PBEsol predicts that Cu3AgO4 (P2) (remark: doubtful: the average over energy may be far from the value at the Fermi level itself, and can even change the other way) has a density of states within about 0.4 eV of the Fermi level of 0.537 states/eV per atom.